formula	space group	method	remark	energy of mixing from Sr2Sb and Sr2As in the I4/mmm structure [meV/atom]
ordered Sr2Sb0.75As0.25	No. 38	HSE	doubtful: it includes the strain energy of another functional's geometry	7.796
ordered Sr2Sb0.5As0.5	No. 63	HSEsol	-	14.23